Hf₂TcAl (210) surface [Fm3̄m] by r²SCAN → vacuum work function 3.89 eV
Pd₃Ge₄ (101̄7) surface [R3̄m] by GGA-PBEsol → vacuum work function 4.68 eV
MgNi₂Sb (110) surface [Fm3̄m], ISPIN = 1 by GGA-PBEsol → vacuum work function 4.14 eV
B11 TiAg (001) surface [P4/nmm] by r²SCAN → vacuum work function 4.22 eV
MgHf₂N₃ (010) surface [Pnma] by r²SCAN → vacuum work function 2.16 eV
Mn₃Co₄Si (011̄8) surface [R3̄m] by r²SCAN → vacuum work function 4.58 eV
Zr₃PtC (130) surface [Cmcm] by r²SCAN → vacuum work function 3.78 eV
Tb₆RhCd₅ (100) surface [Immm] by r²SCAN → vacuum work function 3.56 eV
ZnSiBi2 [P-4m2], (001) surface by r2SCAN+rVV10 → vacuum work function 3.94 eV
Ta₂Ge (101) surface [I4/mcm] by r²SCAN → vacuum work function 4.06 eV
BaInAs (001) surface [P4/nmm] by r2SCAN+rVV10 → vacuum work function 3.02 eV
Ni₂CuB (101̄) surface [C2/m], ISPIN = 1 by r²SCAN → vacuum work function 4.92 eV